Formula; Symmetry; System; Functional; Remark; Isotropic hyperfine constant a_iso of ¹³⁹La [MHz]; Anisotropic ¹³⁹La hyperfine coupling constant b (A∥ = a + 2b) [MHz]
hexagonal La2O3; P-3m1; Zr on La's site next to interstitial O, charge 0, spin 1/2, about Cs symmetry, nucleus: La with 7 O at 2.37 to 2.72 Å, 2.42 Å from the atom with the most spin; DD-PBE0 on HSE06 geometries; "this charge is never the stable one; the isotropic part lacks core polarization"; 61.6; 21.1